{"compound": "Ti2Mo5", "space_group": "C2/m", "method": "PBEsol", "density of electronic states g(E) within roughly 0.2 eV on either side of the Fermi level [states/eV per atom]": 0.736}
{"compound": "WSi8", "space_group": "I4/mmm", "system": "constrained to the WAl8 lattice", "method": "r²SCAN", "density of electronic states g(E) within roughly 0.2 eV on either side of the Fermi level [states/eV per atom]": 0.389}
{"compound": "Ta2Zr3Hf3N2", "space_group": "Fmmm", "system": "constrained to the Zr3Ti3Ta2N2 lattice", "method": "HISS", "calculated energy band gap [eV]": 0.00}
{"compound": "CuNi6Ge", "space_group": "P-6m2", "system": "uniaxial strain ε = +2% along [1-100]", "method": "PBEsol", "net spin moment [Bohr magnetons per atom]": 0.19}